Simulation summary

r2SCAN meta-GGA run on Mo4GaSi7 (Pm), slab: large finished: r2SCAN adsorption energy difference (H2O minus NH3) = 0.20 eV